We ran PET-OMAD-S (machine-learned potential) on Al2NP (space group Pmn21, No. 31) and found that its shear modulus (Hill average) is 54.29 GPa, its Young's modulus (Hill average) is 141.1 GPa, its Poisson's ratio (Hill average) is 0.299, its Vickers hardness (empirical estimate) is 8.198 GPa, its longitudinal speed of sound in a polycrystal is 8.201 km/s and its transverse speed of sound in a polycrystal is 4.388 km/s.